PBE predicts that In2ScGa2AlN6 (space group Cm) has a mixing energy relative to In2Ga3AlN6 and In2Sc3AlN6 in the Cm structure of 18.41 meV per atom.